DFT results

Task: estimate the r²SCAN with spin–orbit coupling result for ordered MoSe0.5S1.5 in P3m1 (remark: The undoped crystal's own electrons and holes change the coefficient by 10 μV/K or more up to 10¹⁹ per cm³ at 900 K, and the second set's often at heavier doping and lower temperature too. Those values hang on the gap, and on giving electrons and holes the same relaxation time. r2SCAN usually makes a gap too narrow. HSE06 gives these bands a gap of 1.16 eV).
Answer: undoped Seebeck coefficient (c, 900 K) -2 μV/K

Q: What does HSE06 with spin–orbit coupling give for SrYCuTe2Se in Cmcm?
A: The undoped Seebeck coefficient (b, 600 K) is 0 μV/K.